Ge (Fd-3m) doped with 0.781 at.% substitutional Zn (3.4×10²⁰ cm⁻³), periodically doped with neutral impurities, r2SCAN cell parameters from before doping, excluding SOC, CB edge read at the L point; r²SCAN (remark: the same calculation in HSE06 missed its lab check; the band edge that is followed isn't the host's outermost in this method); calculated band-gap change ΔE_g for jellium hole doping of the pure host to the same carrier concentration 0.008 eV
AlN(0001) with 0.75 F per top-layer Al atom, surface F atom (bonded to Al, and to Zn of the adsorbate; 0.1 Å below the adsorbate-free surface's top heavy atom; one of 3 alike) beside reacted ZnEt2 (split into C2H5Zn (on F) and C2H5 (on Al)), coverage = 1.00/nm2; PBEsol ΔSCF on r2SCAN+rVV10 geometries (remark: its lab check passed, but had no case like this; the slab has an unscreened polarization field; the slab's own field lowers the top's lines by roughly 0.55 eV against the substrate's; other products may be lower); F 1s binding energy (referenced to the vacuum level of the adsorbate-free surface, calibrated to one measured line) 691.35 eV
cubic diamond (carbon), nearest-neighbor H_i–B_C pair, spin state with total moment 0 μB for defect charge 0 and 1 μB for defect charge -1; DD-r2SCAN (remark: the pair isn't bound at some charges; such values missed their lab check); Franck-Condon photoionization energy for electron release from charge -1 2.94 eV; vertical PL energy, valence band hole captured by the defect at q = -1 2.64 eV
the gas-phase abstraction Ru(chd)(CO)3 + O → Ru(cyclo[CH2CHCHCHCHCH])(CO)3 + OH, chd: 1,3-cyclohexadiene; PW6B95-D3(BJ)//ωB97X-D3(BJ) (remark: the same calculation in ωB97M-V missed its lab check on transition metals' reaction enthalpies); 298 K reaction enthalpy -71.1 kJ mol⁻¹
pristine (010) facet of Pnma NiSi (smallest lattice constant b), intact adsorbed HCHO, coverage = 0.89/nm2; r2SCAN on r2SCAN+rVV10 geometries (remark: the thin slab distorts; the surface is metastable, as it has a lower form); work function (WF) of the surface with the adsorbed species 4.72 eV
diffusion of C toward the bulk at the Si/Ti-terminated TiSi(210) surface, axes b < c < a, 1.0 C atoms/nm², from its most stable site up to 2.15 Å deep to that 2.15 to 4.3 Å deep; RPBE on rescaled rev-vdW-DF2 geometries (remark: not checked against measurements; a host atom moved far off its site); overall ΔE‡ (no ZPE correction) 1.69 eV
a-InGaZnO4 surface at a coverage of 6.9 OH/nm², band of the Si-H stretch of SiH3 bonded to O (the highest in wavenumber of 3 such; one mode per cell) at the reacting site before the step O-H* + O-SiH3* → (O)2SiH2* + H2 (earlier: SiH3(NiPr2) binds at O-H and loses NiPr2 as HNiPr2), computational cell 1.2 nm² in area; PBEsol (remark: not checked against measurements; one small patch, and a learned potential made the glass; rough, from few k-points); in-plane IR intensity per cell (x + y) 38 km/mol
4H-silicon carbide, nearest-neighbor Ga_Si–B_Si pair, 4H polytype, charge 0, on the Si site with 4 C at 1.89 to 1.90 Å, atom: C with 1 B at 1.63 Å, 2 Si at 1.89 Å and 1 Ga at 2.15 Å, 1.6 Å from the defect; r²SCAN; net Bader charge on C in the ground state -2.23 e
IrO2 [P42/mnm], interstitial P, most stable site, P next to 3 O, host Ir displaced off the lattice sites, P taken from P2 gas; PBEsol on rescaled r2SCAN geometries (remark: not checked against measurements); E_sol (no ZPE) 1.26 eV; solution energy E_sol with r²SCAN ZPE 1.35 eV
bare WC(0001), ending in W, ordered monolayer of the phosphonic acid C8H19O3P (R-PO(OH)2 → RPO3H* + ½ H2, R = octyl); rev-vdW-DF2 (remark: this kind of calculation missed its lab check); coverage Γ of lowest E per molecule (tested at 3.42, 3.9 and 4.55) 4.55 molecules/nm²
second transition state in the aqueous oxidation of the Si-Sn bond of SiH3-SnH3 (a cluster model of SiGeSn) by peracetic acid, 3 further explicit waters, etchant at 1 mol/L, multistep oxidation; at this point: Sn-O forms, Si-Sn breaks, O-O breaks and H transfer; ωB97M-V/SMD//B3LYP-D4; Wiberg bond index of the Si–Sn bond to the leaving group 0.79; intrinsic atomic orbital (IAO) charge on the Si center 0.57 e; IAO charge q(Sn) of the leaving atom 0.40 e
hydroxylated m-HfO2(-111) termination (per nm²: 2.3 terminal OH, 2.3 μ-OH, 2.3 H2O), surface Hf atom (bonded to 6 O, and to O of the adsorbate; 1.9 Å below the adsorbate-free surface's top heavy atom) beside intact adsorbed RuO4, coverage = 0.76/nm2; r2SCAN ΔSCF on r2SCAN+rVV10 geometries (remark: its lab check passed, but had no case like this; its calibration, in a metal, may not carry over; a bond of the surface opens; less sure for a transition metal in a compound); Hf 4f7/2 binding energy (referenced to the vacuum level of the adsorbate-free surface, calibrated to one measured line) 20.95 eV